{"formula": "Zr3Te", "sg": "I-4", "xc": "r²SCAN", "near-Fermi-level density of states (DOS, window half-width ≈ 0.4 eV) [states/eV per atom]": 0.736, "isotropic shear modulus μ (Hill approximation) [GPa]": 42.31, "polycrystalline Young's modulus (Hill) [GPa]": 112.7, "elastic constant C11 [GPa]": 165.2, "elastic constant C12 [GPa]": 96.62, "elastic constant C13 [GPa]": 71.44}
{"formula": "Pd5Mn2Sb", "sg": "I4/mmm", "xc": "r²SCAN", "remark": "not the ground state", "mean atomic volume [Å³/atom]": 15.6}